DFT results

We ran optB88-vdW on Fe$_{4}$GaZn(010) surface [C2/m] (6.0 Å thick layer) and found that its electronic DOS in a window of about ±0.2 eV centered on the Fermi energy is 0.784 states/eV per atom, its spin polarisation near the Fermi level is -36.59 % and its max. atomic spin moment m$_{s}$ is 2.610 Bohr magnetons.
When substitutional Mn on the Rh site (MnRh) in IrPtRh$_{2}$ [P4/mmm] (1-in-16 replacement) is calculated with HSE06, the electronic DOS in a window of about ±0.4 eV centered on the Fermi energy is 0.769 states/eV per atom and the max. atomic spin moment m$_{s}$ is 4.221 Bohr magnetons.
We ran PBEsol on Pd5Ag2 [C2/c] and found that its incompressibility is 174 GPa.
We ran HSE12s on AsCuGeS [R3m] (remark: doubtful) and found that its computed E$_{g}$^dir is 0.551 eV.
When InLaY$_{2}$(100) surface [I$\bar{4}$m2] (7.1 Å thick layer) is calculated with r²SCAN+SOC, the computed E$_{gap}$ is 0.00 eV.
We ran r²SCAN+rVV10 on a neutral missing Se atom (VSe) (site 6 of 7) in MoSSe$_{7}$W$_{3}$ [Pm] (24-site supercell, all Δμ = 0 relative to the elemental phases) and found that its formation energy is 3.16 eV.
We ran r²SCAN on CrCu$_{2}$S$_{4}$Sn [P$\bar{4}$2m] and found that its electronic DOS in a window of about ±0.4 eV centered on the Fermi energy is 0.330 states/eV per atom, its spin polarisation near the Fermi level is 91.92 % and its max. atomic spin moment m$_{s}$ is 3.699 Bohr magnetons.
When As$_{4}$CuZr$_{2}$ [P$\bar{4}$m2] is calculated with vdW-DF3-opt1, the electronic DOS in a window of about ±0.4 eV centered on the Fermi energy is 0.276 states/eV per atom.
When L12 Fe3Al [Pm-3m] is calculated with PBEsol, the c$_{44}$ is 142.6 GPa, the max. atomic spin moment m$_{s}$ is 2.320 Bohr magnetons and the Poisson's ratio (Hill) is 0.358. Measurements on Fe3Al (D03, Fm-3m) find an ordered moment of 1.46 μB (for Fe, 298 K, A site, neutron diffraction).
When Se$_{6}$TaTe$_{2}$W$_{3}$ [P$\bar{6}$m2] is calculated with r²SCAN+rVV10, the cell length a is 3.395 Å and the unit cell dimension c is 26.73 Å.
We ran LDA on Pb5S2SeTe2 [Imm2] and found that its computed E$_{g}$^dir is 0.252 eV.
We ran r²SCAN on a neutral O vacancy (site 2 of 2) in NiCr2TiO6 [R3] (40-atom cell) (remark: doubtful: the run may have ended in a false, metastable or unconverged electronic or spin state) and found that its avg. 1NN radial relaxation around the defect (+ outward, − inward) is 0.027 Å and its greatest distance moved by any host atom is 0.111 Å.
When a neutral I-on-Br antisite (5-fold site) in Cs2ThBr5I [I4mm] (36-atom cell, from the pure elements) is calculated with r²SCAN+D3(BJ)-ATM, the formation energy is 0.58 eV.
When Sb substituting for Ca (site 2 of 3) in SrCa3Hf4O12 [Pm] (1 in 6) is calculated with PBEsol, the net spin magnetic moment per cell is 1 Bohr magnetons and the max. atomic spin moment m$_{s}$ is 0.181 Bohr magnetons.
We ran PET-OMat-S (machine-learned potential) on Ag$_{2}$SbSeTe$_{2}$ [Cmc2$_{1}$] and found that its wavenumber of the lowest-lying optical phonon at the Brillouin zone centre (negative if imaginary) is 16.46 cm⁻¹.
When PtIn5 [I4/mcm] is calculated with r²SCAN, the average volume per atom is 23.1 Å³/atom.
We ran PBEsol on a (100) film of PdPb2 (about 14 Å thick, with Sn for the outermost Pb) and found that its workfunction is 4.27 eV.
We ran optPBE-vdW on Ga substituting for Ge in Mg4Ir2GeSi [P-6m2] (1 in 4) and found that its substitutional energy is 0.07 eV.
When a neutral P-on-In antisite defect (PIn) (site 2 of 3) in GaIn$_{7}$P$_{8}$ [Fmm2] (32-site supercell, all Δμ = 0 relative to the elemental phases) is calculated with SevenNet-l3i5+D3(BJ) (machine-learned potential), the formation energy is 1.36 eV.
We ran MACE-MPA-0 (machine-learned potential) on CoFeNi$_{3}$Pt$_{3}$ [C2/m] and found that its average volume per atom is 13.1 Å³/atom.
We ran LDA on a neutral missing Sn atom (VSn) (site 1 of 2) in AgSb$_{3}$Sn$_{2}$ [Cc] (calculated in a cell of 36 atoms) (remark: doubtful: a label or description may not fit the structure that was computed) and found that its electronic DOS in a window of about ±0.4 eV centered on the Fermi energy is 0.247 states/eV per atom.
We ran r²SCAN on IrTi$_{4}$Zr(010) surface [C2/m] (6.7 Å thick layer) and found that its workfunction is 4.24 eV.
When Cd substituting for Al in C11b Cr2Al [I4/mmm] (1 in 9) is calculated with r²SCAN, the cell length a is 2.941 Å, the unit cell dimension c is 8.719 Å, the ⟨d$_{NN}$⟩ (dopant site, 14-fold coordination) is 2.776 Å and the atomic volume change ΔΩ/Ω$_{0}$ is 1.776 %.
When substitutional Fe on the Cu site (FeCu) (site 1 of 2) in Cu$_{2}$Ti [P6$_{3}$/mmc] (1-in-24 replacement) is calculated with BEEF-vdW (remark: doubtful: it includes the strain energy of another functional's geometry), the substitutional energy is 0.56 eV.
When Nb12Al13Co [P1] (middle pair) is calculated with HSEsol, the electronic DOS in a window of about ±0.4 eV centered on the Fermi energy is 0.411 states/eV per atom.
We ran vdW-DF2 on C$_{3}$Nb$_{2}$V$_{2}$(110) surface [C2/m] (8.7 Å thick layer) and found that its workfunction is 3.84 eV.
We ran optB88-vdW on Cu$_{4}$GaPt(11$\bar{2}$0) surface [P$\bar{3}$m1] (4.1 Å thick layer) (remark: doubtful: it includes the strain energy of another functional's geometry) and found that its surface energy per unit area is 1.50 J/m².
We ran SG4 on the (110) surface of WMo9 [P4/mmm] (8.9 Å film) and found that its workfunction is 4.57 eV.
When Cr$_{5}$NiS$_{8}$(010) surface [P$\bar{1}$] (10.3 Å thick layer) is calculated with PBEsol (remark: not the ground state; doubtful), the total magnetic moment per atom is 0.26 μB/atom.
We ran r²SCAN on substitutional S on the Se site (SSe) in a sheet of SeSn$_{2}$Te$_{2}$ (1-in-7 replacement) and found that its cell length a is 4.180 Å, its thickness t measured between outermost atomic centres is 6.836 Å, its ⟨d$_{NN}$⟩ (dopant site, 6-fold coordination) is 2.931 Å and its ΔA$_{atom}$/A$_{atom}$ is -0.206 %.
We ran r²SCAN on Ir substituting for Pt in Pt2Al [Fm-3m] (1 in 16) and found that its substitutional energy is 1.06 eV.
When Mg4SnTe5 [Imm2] is calculated with HSE06, the heat of formation is -0.80 eV/atom.